Calculated properties

- IGZO (space group P2/m, monoclinic), substitutional Mn impurity at the Ga site, no cation disorder, lowest-energy defect geometry at each charge: HSE06 hybrid DFT (remark: the supercell may bias an open shell's anisotropy; a charge isn't stable at this strain; not checked against measurements) ΔE_form (+2% biaxial strain, (001) plane, q = -1, EF at VBM) -216 meV
- beta-silicon nitride (space group P6₃/m, hexagonal), complex formed by a substitutional C impurity at the Si site and a substitutional P impurity at the Si site, most stable geometry for each charge state: HSE06 hybrid DFT (remark: the supercell may bias an open shell's anisotropy; a charge isn't stable at this strain; not checked against measurements) ΔE_form (+2% biaxial strain, (001) plane, q = 0) 622 meV
- CuAu-I ordered InGaAs2 (space group P-4m2), vacancy of In next to interstitial H, an ordered alloy, in its lowest form at each charge: HSE06 hybrid DFT (remark: it may have changed its form; not checked against measurements) ΔE_form (+2% biaxial strain, (001) plane, q = 0) 102 meV